Task: estimate the r²SCAN result for monoclinic BiPt4Pd2 (C2/m).
Answer: ħω_p (intraband, unscreened) 3.74 eV, lowest unscreened intraband plasma energy over electric-field directions 3.24 eV, lowest bulk plasmon energy 21.59 eV, −Re(ε)/Im(ε) at a wavelength of 633 nm 0.42, total solar absorptance of an opaque surface 31 % and visible light transmission (VLT) through a 10 nm film 19 %

Q: What does r²SCAN give for monoclinic SnY6Se2S3 (C2/m)?
A: The ħω_p (intraband, unscreened) is 2.72 eV, the lowest unscreened intraband plasma energy over electric-field directions is 2.35 eV, the lowest bulk plasmon energy is 16.84 eV, the −Re(ε)/Im(ε) at a wavelength of 633 nm is 0.08, the total solar absorptance of an opaque surface is 49 % and the visible light transmission (VLT) through a 10 nm film is 52 %.

Q: What does r²SCAN give for La6Ru2Sn (C2/m)?
A: The ħω_p (intraband, unscreened) is 2.70 eV, the lowest unscreened intraband plasma energy over electric-field directions is 2.39 eV, the lowest bulk plasmon energy is 11.37 eV, the −Re(ε)/Im(ε) at a wavelength of 633 nm is 0.01, the total solar absorptance of an opaque surface is 42 % and the visible light transmission (VLT) through a 10 nm film is 22 %.

Q: What does r²SCAN give for orthorhombic Ga5Ag3La2 (Ibam)?
A: The ħω_p (intraband, unscreened) is 3.79 eV, the lowest unscreened intraband plasma energy over electric-field directions is 3.42 eV, the lowest bulk plasmon energy is 12.55 eV, the −Re(ε)/Im(ε) at a wavelength of 633 nm is 0.18, the total solar absorptance of an opaque surface is 39 % and the visible light transmission (VLT) through a 10 nm film is 27 %.

Task: estimate the r²SCAN result for PrPt5 (P6/mmm).
Answer: ħω_p (intraband, unscreened) 5.20 eV, lowest unscreened intraband plasma energy over electric-field directions 4.57 eV, lowest bulk plasmon energy 9.50 eV, −Re(ε)/Im(ε) at a wavelength of 633 nm 0.30, total solar absorptance of an opaque surface 34 % and visible light transmission (VLT) through a 10 nm film 19 %

Q: What does r²SCAN give for orthorhombic RhNb (Pmma)?
A: The ħω_p (intraband, unscreened) is 6.24 eV, the lowest unscreened intraband plasma energy over electric-field directions is 5.43 eV, the lowest bulk plasmon energy is 10.55 eV, the −Re(ε)/Im(ε) at a wavelength of 633 nm is 0.02, the total solar absorptance of an opaque surface is 36 % and the visible light transmission (VLT) through a 10 nm film is 17 %.

Task: estimate the r²SCAN result for tetragonal Al2AgCr (P4/mmm).
Answer: ħω_p (intraband, unscreened) 4.05 eV, lowest bulk plasmon energy 16.26 eV, total solar absorptance of an opaque surface 44 %, visible light transmission (VLT) through a 10 nm film 22 %, width of the energy range where the principal components of Re ε differ in sign 0.00 eV and absorptive part ε2 of the interband dielectric function averaged from 800 to 2500 nm 38

Task: estimate the r²SCAN result for tetragonal Pd3Mg2 (P4/mmm).
Answer: ħω_p (intraband, unscreened) 5.69 eV, lowest unscreened intraband plasma energy over electric-field directions 4.47 eV, −Re(ε)/Im(ε) at a wavelength of 633 nm 0.64, total solar absorptance of an opaque surface 31 %, visible light transmission (VLT) through a 10 nm film 32 % and width of the energy range where the principal components of Re ε differ in sign 0.00 eV

Q: What does r²SCAN give for orthorhombic Ga3Zn5Y2 (Ibam)?
A: The ħω_p (intraband, unscreened) is 5.09 eV, the lowest unscreened intraband plasma energy over electric-field directions is 4.86 eV, the lowest bulk plasmon energy is 13.69 eV, the −Re(ε)/Im(ε) at a wavelength of 633 nm is 0.01, the total solar absorptance of an opaque surface is 40 % and the visible light transmission (VLT) through a 10 nm film is 23 %.

Q: What does r²SCAN give for YCuZn6 (R-3m)?
A: The ħω_p (intraband, unscreened) is 5.57 eV, the lowest unscreened intraband plasma energy over electric-field directions is 4.03 eV, the lowest bulk plasmon energy is 13.30 eV, the −Re(ε)/Im(ε) at a wavelength of 633 nm is 0.61, the total solar absorptance of an opaque surface is 30 % and the visible light transmission (VLT) through a 10 nm film is 28 %.

Q: What does r²SCAN give for orthorhombic GaRu2ScC (Cmcm)?
A: The ħω_p (intraband, unscreened) is 3.55 eV, the lowest unscreened intraband plasma energy over electric-field directions is 3.35 eV, the lowest bulk plasmon energy is 19.66 eV, the total solar absorptance of an opaque surface is 45 %, the visible light transmission (VLT) through a 10 nm film is 20 % and the width of the energy range where the principal components of Re ε differ in sign is 0.00 eV.

Task: estimate the r²SCAN result for Ca3Ir (Pnma).
Answer: ħω_p (intraband, unscreened) 2.42 eV, lowest unscreened intraband plasma energy over electric-field directions 2.24 eV, lowest bulk plasmon energy 8.71 eV, −Re(ε)/Im(ε) at a wavelength of 633 nm 0.19, total solar absorptance of an opaque surface 47 % and visible light transmission (VLT) through a 10 nm film 36 %

Q: What does r²SCAN give for tetragonal AuZr2HfN (P4/mmm)?
A: The ħω_p (intraband, unscreened) is 3.89 eV, the lowest unscreened intraband plasma energy over electric-field directions is 3.67 eV, the lowest bulk plasmon energy is 3.72 eV, the optical transparency window width ΔE above the plasmon is 0.00 eV, the total solar absorptance of an opaque surface is 48 % and the visible light transmission (VLT) through a 10 nm film is 20 %.

Q: What does r²SCAN give for Nb5Ir (Cmmm)?
A: The ħω_p (intraband, unscreened) is 5.66 eV, the lowest unscreened intraband plasma energy over electric-field directions is 4.79 eV, the lowest bulk plasmon energy is 12.32 eV, the −Re(ε)/Im(ε) at a wavelength of 633 nm is 0.14, the total solar absorptance of an opaque surface is 33 % and the visible light transmission (VLT) through a 10 nm film is 12 %.

Task: estimate the r²SCAN result for cubic RuHfSb (F-43m).
Answer: ħω_p (intraband, unscreened) 4.13 eV, lowest bulk plasmon energy 1.11 eV, optical transparency window width ΔE above the plasmon 0.00 eV, total solar absorptance of an opaque surface 58 %, visible light transmission (VLT) through a 10 nm film 62 % and absorptive part ε2 of the interband dielectric function averaged from 800 to 2500 nm 2.7

Q: What does r²SCAN give for D019 Fe3Ge?
A: The ħω_p (intraband, unscreened) is 4.96 eV, the lowest unscreened intraband plasma energy over electric-field directions is 4.61 eV, the lowest bulk plasmon energy is 18.62 eV, the total solar absorptance of an opaque surface is 40 %, the visible light transmission (VLT) through a 10 nm film is 21 % and the width of the energy range where the principal components of Re ε differ in sign is 0.00 eV.